Simulation summary

Task: estimate the HSE06-D3(BJ) on r2SCAN+rVV10 geometries result for one O atom on free-standing graphene with a divacancy whose 4 rim atoms each carry one H (in its deepest potential well) (remark: a lower state that displaces an atom of the sheet isn't counted).
Answer: total spin moment M<sub>s</sub> 2 μ_B

Q: What does rev-vdW-DF2 give for the band of the antisymmetric Ge-H stretch of GeH2 bonded to two Ge (one mode per cell) at the reacting site after the step Ge2H6(g) → Ge2H5* + H* (at the two atoms of one dimer (bare Ge and bare Ge)) on Si(001)-(2×1) surface terminated with hydrogen except at the reaction site (2.4 nm² supercell) (remark: the product may have lower forms)?
A: The mean internuclear distance r of the bonds taking part in the stretch is 1.546 Å.

Task: estimate the r2SCAN+rVV10 result for the reaction Si-O + CH3OH → Si-OCH3 + H-O of one molecule with one Si-O bond in amorphous HfSiO4 (at the bond with the lowest transition state found) (remark: barely checked against measurements; a learned potential made the glass; probably about 0.2 eV too low, to judge by coupled cluster on molecules; the search is unsure in glasses with a metal; the molecule may have easier ways to react; the attacked bond doesn't fully break; includes the molecule's move from another atom, where it may react more easily).
Answer: E<sub>a</sub> (from the molecule's lowest state next to the bond) 1.41 eV

Q: What does rev-vdW-DF2 give for an ordered monolayer of the carboxylic acid C5H10O2 (R-COOH → RCOO* + H*, R = butyl, H* on a surface anion) on clean (100) facet of MgO (3.25 molecules/nm², 2 per cell) (remark: this kind of calculation missed its lab check; such tilts were far too large)?
A: The average chain tilt angle with respect to the surface normal is 65 degrees.

Q: What does transition-state theory on HSE06//r2SCAN+rVV10 with r2SCAN+rVV10's prefactor give for a single Al adatom on monolayer h-BN (remark: the same calculation in r2SCAN+rVV10 missed its lab check on barriers; only a scale, as the barrier is under 3 kT)?
A: The jump rate per path along the easiest diffusion direction at 25 °C is 5.8e+11 s⁻¹, the jump rate per path along the easiest diffusion direction at 100 °C is 6.7e+11 s⁻¹, the jump rate per path along the easiest diffusion direction at 250 °C is 8.1e+11 s⁻¹ and the jump rate per path along the easiest diffusion direction at 400 °C is 8.9e+11 s⁻¹.

Task: estimate the DD-r2SCAN result for Os<sub>Ti</sub> in rutile titanium(IV) oxide (spin magnetic moments of 2 and 3 μB in charge states +2 and +1, respectively) (remark: depends on the cell's size; the host also self-traps holes; such values missed their lab check).
Answer: E<sub>em</sub>^vert (h⁺ capture, initial q = +1) 0.52 eV and optical ionization energy (vertical) for hole detrapping from charge +2 2.13 eV

Task: estimate the HSE06 on r2SCAN geometries result for an O atom (bonded to 2 In and 2 Zn; 3.50 Å from the defect) at interstitial H (charge -1; as a hydroxyl; nearest metals Zn at 2.3 Å, Zn at 2.4 Å, In at 2.8 Å, Zn at 3.0 Å and In at 3.0 Å) in amorphous In-Zn oxide (In:Zn = 1:2) (remark: such values missed their lab check; a learned potential made the glass; it may ionize in a larger cell; metals trap two of the electrons, and in HSE06 such forms are almost never as stable as charge +1; the sign means little, as η is near 1).
Answer: oxygen-17 quadrupolar coupling C_Q 2.41 MHz

Task: estimate the RPBE//r2SCAN+rVV10 result for the ligand transfer F* + SiCl(CH3)3 → Cl* + SiF(CH3)3, which hands Cl to a top In atom (originally bonded to 6 F) on InF3(01-12) (1.17 nm² cell) (remark: not checked against measurements).
Answer: binding energy of the reactant on the surface before reaction (negative if bound) 0.33 eV, reaction energy from the separated reactants to the separated products -0.56 eV, energy of the adsorbed product state with respect to the separated reactants -0.36 eV and desorption energy of the gaseous reaction product -0.19 eV

Task: estimate the HSE result for a Si dangling bond (backed by three Si, a centre of the Pb family) with As in place of the Si near the interface of Si(001) surface covered with Si<sub>4</sub>O<sub>5</sub>N<sub>2</sub> (in the silicon, 0.9 Å away from interface 1) (remark: one site in one model; shallow levels aren't counted).
Answer: most stable charge state over the full Si bandgap 0.00 e

Q: What does HSE give for the Mo<sub>In</sub>–C<sub>O</sub> pair in cubic indium sesquioxide (lowest-energy configuration for each charge state) (remark: an unsure charge correction; its two charges lie on unlike sites or axes; not checked against measurements)?
A: The pressure derivative of the (+3/+1) level position above the valence-band maximum is -22 meV/GPa and the pressure coefficient of E<sub>C</sub> − ε(+3/+1) is 59 meV/GPa.

Q: What does HSE give for the Y<sub>Hf</sub>–La<sub>Zr</sub> pair in hafnium zirconate (HfZrO<sub>4</sub>) (#7) (polar orthorhombic phase, Hf and Zr in alternate (001) planes, charge -1, spin 1/2, about C1 symmetry, nucleus: Zr with 7 O at 2.03 to 2.31 Å, 2.13 Å from the atom with the most spin) (remark: this charge is never the stable one; the isotropic part is numerically unsure by about 3 MHz; the isotropic part lacks core polarization)?
A: The ⁹¹Zr principal hyperfine coupling constant of smallest magnitude is 13.5 MHz, the ⁹¹Zr principal hyperfine coupling constant of intermediate magnitude is 15.9 MHz and the zirconium-91 principal hyperfine coupling (largest in magnitude) is 17.0 MHz.

Task: estimate the ωB97X-D3(BJ) result for the product complex of the gas-phase protolysis Ti(N(CH3)2)2Cl2 + N2H4 → Ti(N(CH3)2)(NH2NH)Cl2 + HN(CH3)2 (multiplicity: singlet).
Answer: S − S(separated reactants) at 298 K and 1 bar -196.5 J/(mol K) and Hirshfeld group charge Q of the atoms originating from the first reactant -0.16 e

Q: What does optB88-vdW//rev-vdW-DF2 give for the reaction H2O* → OH* + H* on Al/Ru-terminated RuAl(110) (remark: not checked against measurements)?
A: The surface reaction energy ΔE, each adsorbate in its own cell is -0.93 eV.

Q: What does HSE06 on r2SCAN geometries give for a Ga atom (bonded to 4 O; to 5 O without the defect; 2.27 Å from the defect) at an O vacancy with one H 3.1 Å away (charge -1; as H on metal; the missing O was bonded to 1 In, 2 Ga and 1 Zn; the metals nearest to the vacant site are Zn at 1.6 Å, In at 2.0 Å, Ga at 2.3 Å, In at 3.2 Å and Ga at 3.4 Å) in amorphous InGaZnO4 of low density (5.24 g/cm³) (remark: such values missed their lab check; a learned potential made the glass; it may ionize in a larger cell; metals trap two of the electrons, and in HSE06 such forms are almost never as stable as charge +1; the sign means little, as η is near 1)?
A: The ⁷¹Ga NMR quadrupolar coupling parameter C_Q is 12.3 MHz.

Q: What does B3LYP-D4/C-PCM give for the third transition state in the aqueous oxidation of the Ge-Ge bond of GeH2(OH)-GeH3 (a cluster model of germanium) by H2O2 with HCl (3 further explicit waters, etchant at 1 mol/L, its parts already together, multistep oxidation; at this point: 2 Ge-O bonds form, Ge-Ge breaks and O-O breaks)?
A: The Ge–Ge distance to the leaving group is 2.552 Å, the magnitude of the imaginary frequency ν‡ is 518 1/cm, the forming Ge–O bond distance is 3.159 Å and the bond angle between the attacking and departing groups is 95 degrees.

Task: estimate the GGA-PBEsol result for Lu-doped m-ZrO<sub>2</sub> (P21/c), 6.25 cat% Lu, with 1.56% compensating O vacancies (Zr<sub>30</sub>Lu<sub>2</sub>O<sub>63</sub> SQS supercell, one configuration, matched to the polar phase's (001) plane at 0% biaxial strain, own lowest-energy orientation) (remark: not checked against measurements).
Answer: calculated band gap (counting any defect levels) 3.5 eV